{"formula": "a-InGaZnO (In:Ga:Zn = 2:1:3)", "case": "O atom (bonded to 3 In at 2.08 to 2.14 Å), defect-free, quenched sample 4", "xc": "LAK on r2SCAN geometries", "remark": "such values missed their lab check; a learned potential made the glass", "¹⁷O QCC (C_Q) [MHz]": 4.97}
{"formula": "amorphous In-Ga-Zn oxide (In:Ga:Zn = 2:1:2)", "case": "O atom (bonded to 2 In, 1 Ga and 1 Zn; 3.51 Å from the defect) at interstitial H (charge -1; as a hydroxyl; nearest metals Zn at 2.5 Å, In at 2.8 Å, In at 3.0 Å, In at 3.1 Å and Zn at 3.2 Å)", "xc": "DFT-r2SCAN", "remark": "such values missed their lab check; a learned potential made the glass; metals trap two of the electrons, and in HSE06 such forms are almost never as stable as charge +1", "¹⁷O QCC (C_Q) [MHz]": -1.81, "asymmetry parameter η of the electric field gradient tensor": 0.87}
{"formula": "amorphous gallium zinc oxide with an atomic Ga:Zn ratio of 5:1", "case": "O atom (bonded to 3 Ga; 3.15 Å from the defect) at interstitial H (charge +1; as a hydroxyl; nearest metals Ga at 2.3 Å, Ga at 2.4 Å, Ga at 2.7 Å, Ga at 2.9 Å and Ga at 3.0 Å)", "xc": "DFT-r2SCAN", "remark": "such values missed their lab check; a learned potential made the glass", "¹⁷O QCC (C_Q) [MHz]": 5.09, "asymmetry parameter η of the electric field gradient tensor": 0.59}
{"formula": "a-InGaZnO (In:Ga:Zn = 1:2:1)", "case": "O atom (bonded to 1 In, 1 Ga and 1 Zn; to 1 In, 1 Ga and 2 Zn without the defect; 3.92 Å from the defect) at interstitial H (charge -1; as a hydroxyl; nearest metals Zn at 2.3 Å, Zn at 2.4 Å, Ga at 2.6 Å, Zn at 2.8 Å and Ga at 3.1 Å)", "xc": "LAK on r2SCAN geometries", "remark": "such values missed their lab check; a learned potential made the glass; metals trap two of the electrons, and in HSE06 such forms are almost never as stable as charge +1", "¹⁷O QCC (C_Q) [MHz]": 4.14}
{"formula": "a-InGaZnO (In:Ga:Zn = 2:3:1)", "case": "O atom (bonded to 2 Ga and 1 Zn; 3.93 Å from the defect) at interstitial H (charge -1; as a hydroxyl; nearest metals Ga at 2.6 Å, Ga at 2.6 Å, Ga at 2.8 Å, Ga at 3.4 Å and Zn at 3.4 Å)", "xc": "DFT-r2SCAN", "remark": "such values missed their lab check; a learned potential made the glass; it may ionize in a larger cell; metals trap two of the electrons, and in HSE06 such forms are almost never as stable as charge +1; the sign means little, as η is near 1", "¹⁷O QCC (C_Q) [MHz]": 4.31, "asymmetry parameter η of the electric field gradient tensor": 0.98}
{"formula": "amorphous indium gallium oxide with an atomic In:Ga ratio of 1:5", "case": "O atom (bonded to 1 In and 2 Ga; 3.00 Å from the defect) at interstitial H (charge -1; as a hydroxyl; nearest metals Ga at 2.4 Å, In at 2.6 Å, Ga at 2.6 Å, Ga at 2.9 Å and In at 3.2 Å)", "xc": "DFT-r2SCAN", "remark": "such values missed their lab check; a learned potential made the glass; metals trap two of the electrons, and in HSE06 such forms are almost never as stable as charge +1; includes a lasting rearrangement of the glass", "¹⁷O QCC (C_Q) [MHz]": 5.50, "asymmetry parameter η of the electric field gradient tensor": 0.62}
{"formula": "amorphous In₂O₃", "case": "O atom (bonded to 4 In; 2.82 Å from the defect) at an O vacancy with one H 2.8 Å away (charge -1; as H on metal; the missing O was bonded to 4 In; the metals nearest to the vacant site are In at 1.8 Å, In at 2.1 Å, In at 2.1 Å, In at 2.6 Å and In at 3.7 Å)", "xc": "LAK on r2SCAN geometries", "remark": "such values missed their lab check; a learned potential made the glass; it may ionize in a larger cell; metals trap two of the electrons, and in HSE06 such forms are almost never as stable as charge +1", "¹⁷O QCC (C_Q) [MHz]": 1.86}
{"formula": "a-InGaZnO (In:Ga:Zn = 1:1:2)", "case": "O atom (bonded to 1 In and 2 Zn; 3.09 Å from the defect) at an O vacancy holding one H (charge -1; as H on metal; the missing O was bonded to 1 In, 1 Ga and 2 Zn; nearest metals In at 2.0 Å, Zn at 2.0 Å, Zn at 2.1 Å, Ga at 2.2 Å and Zn at 3.4 Å)", "xc": "HSE06 on r2SCAN geometries", "remark": "such values missed their lab check; a learned potential made the glass; metals trap two of the electrons, and in HSE06 such forms are almost never as stable as charge +1", "¹⁷O QCC (C_Q) [MHz]": 3.82}
{"formula": "amorphous In-Ga-Zn oxide (In:Ga:Zn = 3:2:1)", "case": "O atom (bonded to 2 In and 1 Ga at 1.84 to 2.22 Å), defect-free, quenched sample 6", "xc": "r2SCAN with semicore states", "remark": "such values missed their lab check; a learned potential made the glass", "¹⁷O QCC (C_Q) [MHz]": 5.51}
{"formula": "amorphous Ga-Zn oxide (Ga:Zn = 1:5)", "case": "O atom (neighbours Zn at 1.96 Å (which has 4 O), Zn at 1.97 Å (3 O), Zn at 2.05 Å (4 O), Zn at 2.09 Å (4 O); 2.95 Å from the defect) at an O vacancy (charge 0; the missing O was bonded to 2 Ga and 1 Zn; nearest metals Ga at 1.6 Å, Ga at 1.8 Å, Zn at 2.5 Å, Zn at 3.0 Å and Zn at 3.4 Å)", "xc": "DFT-r2SCAN", "remark": "such values missed their lab check; a learned potential made the glass; the sign means little, as η is near 1", "¹⁷O QCC (C_Q) [MHz]": -2.59, "asymmetry parameter η of the electric field gradient tensor": 0.94}
{"formula": "amorphous In-Zn oxide (In:Zn = 2:1)", "case": "O atom (bonded to 3 In and 1 Zn; 3.05 Å from the defect) at an O vacancy holding one H (charge -1; as H on metal; the missing O was bonded to 4 In; nearest metals In at 2.0 Å, In at 2.2 Å, In at 2.3 Å, In at 2.6 Å and Zn at 3.5 Å)", "xc": "LAK on r2SCAN geometries", "remark": "such values missed their lab check; a learned potential made the glass; it may ionize in a larger cell; metals trap two of the electrons, and in HSE06 such forms are almost never as stable as charge +1; the sign means little, as η is near 1", "¹⁷O QCC (C_Q) [MHz]": 1.57}
{"formula": "amorphous gallium zinc oxide with an atomic Ga:Zn ratio of 1:1", "case": "O atom (neighbours Ga at 1.81 Å (which has 4 O), Zn at 1.87 Å (4 O), Zn at 2.07 Å (5 O); 2.63 Å from the defect) at an O vacancy (charge +2; the missing O was bonded to 2 Ga and 2 Zn; nearest metals Ga at 2.2 Å, Zn at 2.4 Å, Zn at 2.5 Å, Ga at 2.6 Å and Ga at 3.2 Å)", "xc": "LAK on r2SCAN geometries", "remark": "such values missed their lab check; a learned potential made the glass", "¹⁷O QCC (C_Q) [MHz]": 4.40, "asymmetry parameter η of the electric field gradient tensor": 0.31}
{"formula": "a-InGaZnO (In:Ga:Zn = 1:4:1)", "case": "O atom (bonded to 3 Ga at 1.87 to 1.93 Å), defect-free, quenched sample 5", "xc": "r2SCAN with semicore states", "remark": "such values missed their lab check; a learned potential made the glass", "¹⁷O QCC (C_Q) [MHz]": 6.03}
{"formula": "a-InGaZnO (In:Ga:Zn = 10:1:1)", "case": "O atom (bonded to 4 In; 3.68 Å from the defect) at interstitial H (charge -1; as H on metal; nearest metals In at 1.9 Å, In at 2.2 Å, Ga at 2.9 Å, Zn at 2.9 Å and In at 3.1 Å)", "xc": "LAK on r2SCAN geometries", "remark": "such values missed their lab check; a learned potential made the glass; usually not the lowest form at this charge", "¹⁷O QCC (C_Q) [MHz]": 0.91}
{"formula": "amorphous indium gallium oxide with an atomic In:Ga ratio of 1:2", "case": "O atom (bonded to 1 In and 3 Ga; 3.75 Å from the defect) at an O vacancy holding one H (charge +1; as H on metal; the missing O was bonded to 1 In and 2 Ga; nearest metals Ga at 1.9 Å, In at 2.3 Å, Ga at 2.5 Å, Ga at 2.8 Å and Ga at 3.5 Å)", "xc": "LAK on r2SCAN geometries", "remark": "such values missed their lab check; a learned potential made the glass", "¹⁷O QCC (C_Q) [MHz]": 1.32}
{"formula": "a-InGaZnO (In:Ga:Zn = 3:1:1)", "case": "O atom (bonded to 3 In at 2.08 to 2.13 Å) (the lower in coupling of 2 such), defect-free, quenched sample 8", "xc": "LAK on r2SCAN geometries", "remark": "such values missed their lab check; a learned potential made the glass", "¹⁷O QCC (C_Q) [MHz]": 4.50}
{"formula": "amorphous In-Zn oxide (In:Zn = 1:1)", "case": "O atom (bonded to 1 In and 2 Zn; 3.20 Å from the defect) at interstitial H (charge -1; as H on metal; nearest metals Zn at 1.6 Å, Zn at 1.7 Å, In at 3.3 Å, Zn at 3.5 Å and In at 3.6 Å)", "xc": "DFT-r2SCAN", "remark": "such values missed their lab check; a learned potential made the glass; usually not the lowest form at this charge", "¹⁷O QCC (C_Q) [MHz]": 5.08, "asymmetry parameter η of the electric field gradient tensor": 0.46}
{"formula": "amorphous indium zinc oxide with an atomic In:Zn ratio of 1:2", "case": "O atom (bonded to 4 Zn; 2.78 Å from the defect) at an O vacancy (charge +2; the missing O was bonded to 2 In and 2 Zn; nearest metals Zn at 2.2 Å, Zn at 2.7 Å, In at 2.8 Å, In at 3.0 Å and Zn at 3.1 Å)", "xc": "DFT-r2SCAN", "remark": "such values missed their lab check; a learned potential made the glass", "¹⁷O QCC (C_Q) [MHz]": 3.50, "asymmetry parameter η of the electric field gradient tensor": 0.73}
{"formula": "amorphous Ga₂O₃", "case": "O atom (bonded to 3 Ga; 2.91 Å from the defect) at an O vacancy holding two H (charge +2; as one H on metal and a hydroxyl; the missing O was bonded to 3 Ga; nearest metals Ga at 1.7 Å, Ga at 2.1 Å, Ga at 2.9 Å, Ga at 3.3 Å and Ga at 3.4 Å)", "xc": "LAK on r2SCAN geometries", "remark": "such values missed their lab check; a learned potential made the glass", "¹⁷O QCC (C_Q) [MHz]": 5.85}
{"formula": "amorphous In-Ga-Zn oxide (In:Ga:Zn = 1:3:6)", "case": "O atom (bonded to 2 Ga and 1 Zn; 3.53 Å from the defect) at interstitial H (charge -1; as H on metal; nearest metals Zn at 1.7 Å, Ga at 1.9 Å, Ga at 2.8 Å, In at 2.8 Å and Zn at 2.9 Å)", "xc": "LAK on r2SCAN geometries", "remark": "such values missed their lab check; a learned potential made the glass; usually not the lowest form at this charge", "¹⁷O QCC (C_Q) [MHz]": 4.84}
{"formula": "amorphous Ga-Zn oxide (Ga:Zn = 1:2)", "case": "O atom (bonded to 1 Ga and 3 Zn at 1.85 to 2.12 Å), defect-free, quenched sample 6", "xc": "r2SCAN with semicore states", "remark": "such values missed their lab check; a learned potential made the glass", "¹⁷O QCC (C_Q) [MHz]": 3.18}
{"formula": "a-InGaZnO (In:Ga:Zn = 4:1:1)", "case": "O atom (bonded to 2 In, 1 Ga and 1 Zn at 1.89 to 2.35 Å), defect-free, quenched sample 5", "xc": "LAK on r2SCAN geometries", "remark": "such values missed their lab check; a learned potential made the glass", "¹⁷O QCC (C_Q) [MHz]": -1.23}
{"formula": "amorphous gallium zinc oxide with an atomic Ga:Zn ratio of 2:1", "case": "O atom (bonded to 2 Ga and 1 Zn; 2.56 Å from the defect) at interstitial H (charge +1; as a hydroxyl; nearest metals Ga at 2.5 Å, Ga at 2.6 Å, Ga at 2.7 Å, Zn at 2.9 Å and Ga at 2.9 Å)", "xc": "LAK on r2SCAN geometries", "remark": "such values missed their lab check; a learned potential made the glass; includes a lasting rearrangement of the glass", "¹⁷O QCC (C_Q) [MHz]": 4.71}
{"formula": "amorphous In-Ga-Zn oxide (In:Ga:Zn = 1:1:4)", "case": "O atom (bonded to 2 Ga and 1 Zn at 1.84 to 1.96 Å), defect-free, quenched sample 5", "xc": "LAK on r2SCAN geometries", "remark": "such values missed their lab check; a learned potential made the glass", "¹⁷O QCC (C_Q) [MHz]": 4.31}